Calculated properties

formula	space group	case	functional	result
tetragonal BaAg6P2	P4/mmm, #123	Ba-site La (La_{Ba}), 1 out of 4	DFT (r2SCAN)	lattice parameter a 4.280 Å; lattice parameter c 9.507 Å; mean dopant-site bond length (CN = 16) 3.339 Å; relative change in mean atomic volume -4.437 %
tetragonal Be2CuGaS4	I-42m, #121	-	hybrid DFT (HSE06)	average volume per atom 16.5 Å3/atom